r2SCAN on r2SCAN+rVV10 geometries predicts that a surface O atom (bonded to 3 Hf, and to S of the adsorbate; 1.0 Å below the adsorbate-free surface's top heavy atom) beside intact adsorbed SO2 on hydroxylated monoclinic HfO2(-111), with 2.3 terminal OH and 2.3 bridging OH per nm² (coverage 0.76 per nm²) has a Bader effective charge of oxygen in the ground state of -1.33 e and a final-state Bader charge of O, including the core-hole charge of -0.81 e.